First-principles data

When Zn4Se2STe [No. 121] is calculated with GGA-PBEsol, the K0 is 64 GPa. When Sn3SSe5 [No. 146] is calculated with MACE-MPA-0+D3(BJ) (machine-learned potential), the K0 is 28 GPa. We ran GGA-PBEsol on Ag2HgBr2I2 [No. 1] and found that its K0 is 14 GPa. When Ti2ZnGe [No. 139] is calculated with GGA-PBEsol, the K0 is 133 GPa. We ran PET-OMat-S (machine-learned potential) on Na2YScS4 [No. 164] and found that its K0 is 48 GPa. We ran HSE06 hybrid DFT on Co3Ir3Ni2Si4 [No. 121] and found that its K0 is 220 GPa. When Mg2ZrO4 [No. 55] is calculated with GGA-PBEsol, the K0 is 141 GPa. We ran GGA-PBEsol on V2Pd5Rh [No. 139] and found that its K0 is 225 GPa.